Computed values

- isolated neutral Zr–Zr atom pair, lowest-energy electronic solution found, head-on encounter, energy as ECM: scalar-relativistic MP2 (remark: not checked against measurements; far from CCSD(T), as second order isn't enough) distance of closest approach at 1 eV 1.734 Å, distance of closest approach at 3 eV 1.682 Å, distance of closest approach at 10 eV 1.563 Å
- gas-phase dissociative ionization e⁻ + AlMe2(NHMe) → AlMe(NHMe)⁺ + CH3 + 2 e⁻: ωB97M-V//ωB97X-D3(BJ) (remark: not checked against measurements) thermodynamic threshold (T = 0 K) 9.85 eV
- gaseous GeMe(SiH3), name: methyl(silyl)germanium: ωB97M-V without VV10//ωB97X-D3(BJ) (remark: not checked against measurements) isotropic static electronic polarizability 12.3 Å^3
- MoTe2 (2H polytype, P63/mmc) containing 4.1×10²⁰ Ta atoms per cm³ on 3.12% of its Mo lattice sites, bulk layered material, ordered neutral dopants, lattice constants fixed at pristine r2SCAN+rVV10 values, SOC neglected: LAK on r²SCAN+rVV10 geometries (remark: not checked against measurements; the sampled k-points may miss some valleys) depth of the Fermi level below the VBM (pristine host, same hole density, compensating jellium) 0.106 eV
- amorphous In-Ga-Zn-O (In:Ga:Zn = 3:1:1), O atom (bonded to 2 In and 2 Zn; 3.73 Å from the defect) at interstitial H (charge -1; as a hydroxyl; nearest metals In at 2.7 Å, In at 2.8 Å, In at 2.9 Å, Ga at 2.9 Å and Zn at 3.1 Å): HSE06 on r²SCAN geometries (remark: such values missed their lab check; a learned potential made the glass; it may ionize in a larger cell; metals trap two of the electrons, and in HSE06 such forms are almost never as stable as charge +1; includes a lasting rearrangement of the glass) C_Q (e²qQ/h) of ¹⁷O 3.04 MHz
- the reaction CH3CH(CH3)CH3* → CH3C(CH3)CH3* + H* on Ru(10-11): RPBE//rev-vdW-DF2 (remark: not checked against measurements) ΔEr (each adsorbed species calculated separately) 0.45 eV
- ZrO2 (Pca21), Ge on Zr's site, with the pure elements as reservoirs: r²SCAN with HSE06 band edges (remark: not checked against measurements) defect formation energy E^f for a mid-gap Fermi level 6.95 eV, energetically most favorable charge state, Fermi level halfway between VBM and CBM 0.00 e
- dissociative electron attachment to gas-phase NbF3 yielding NbF2⁻ + F: r²SCAN-D4//ωB97X-D3(BJ) (remark: not checked against measurements; a ground state's spin is unsure) thermodynamic threshold (T = 0 K) 5.04 eV
- amorphous Si3N4 with 4.3 NH2 and 4.3 NH per nm², reaction [C2H4S2]H* + MoCl5 → [C2H4S2]MoCl4* + HCl at a full inhibitor layer of 1,2-ethanedithiol (bound by ethanedithiol + NH2* → C2H5S2* + NH3; 3.4 per nm²), less one molecule per cell,, 1.16 nm² cell, gas at 10 Pa: transition-state theory on optB88-vdW//r²SCAN+rVV10 (remark: not checked against measurements; its edge-sharing tetrahedra may be unusually reactive; one patch of a glass that a learned potential made; the reference layer relaxed to a lower form; the slab has a lower form; with estimated vibrations) kB T² d ln k/dT for the reaction from the adsorbed state at 400 °C 0.69 eV, log k (base 10, k in s⁻¹) for the surface reaction from the adsorbed state at 400 °C 8.0, log10(k_rev/s⁻¹) at 400 °C 9.9, base-10 logarithm of the reactive sticking coefficient, 400 °C -0.1
- gas-phase dissociative ionization e⁻ + SiMe2(SMe) → SiMe2 + SMe⁺ + 2 e⁻: ωB97M-V//ωB97X-D3(BJ) (remark: not checked against measurements) thermodynamic threshold (T = 0 K) 11.76 eV
- the reaction CHCHCHCCO* → CHCHCH* + CCO* on Cu(111): rev-vdW-DF2 (remark: not checked against measurements) ΔEr (each adsorbed species calculated separately) 0.24 eV
- interstitial F in amorphous InGaZnO4 of low density (5.53 g/cm³), charge -1, as a fluoride ion, with F bonded to Zn at 1.99 Å, In at 2.22 Å, Zn at 2.25 Å, In at 2.52 Å: r2SCAN meta-GGA (remark: a learned potential made the glass) highest harmonic vibrational frequency of the defect atoms (host fixed) 416 cm-1, q_Bader of that F -0.80 e
- hydrogenated amorphous SiC with 42 atomic percent hydrogen (simulated as Si40C44H60), reaction Si-CH3 + HCl → Si-Cl + CH4 of one molecule with one Si-CH3 bond, mean value for 3 representative bonds: r²SCAN+rVV10 (remark: this method missed its lab check on reaction energies; the glass is a bond-switching model) reaction energy ΔE (from the isolated molecule and bare glass, byproduct released as gas, negative if favorable) -1.29 eV
- isolated system of one neutral calcium atom and one neutral lutetium atom, lowest state found, E(AB) − E(A) − E(B): scalar-relativistic MP2 (remark: not checked against measurements; less sure, as one determinant describes the pair poorly) V(r = 2.2 Å) 2.906 eV, V(r = 2.4 Å) 1.867 eV
- gas-phase dissociation RhCp(OH2) → Rh(OH2) + Cp: PBE0-D3(BJ)//ωB97X-D3(BJ) (remark: not checked against measurements; a ground state's spin is unsure) energy required to break the bond at T = 0 K 3.41 eV
- diamond cubic Si (Fd-3m), Al on Si's site next to interstitial C, charge 0, spin 1/2, about C2v symmetry, nucleus: Si with 4 Si at 2.33 to 2.36 Å, 3.24 Å from the atom with the most spin, mean of 4 alike: r²SCAN on HSE06 geometries Voronoi spin population of the atom 0.035 electrons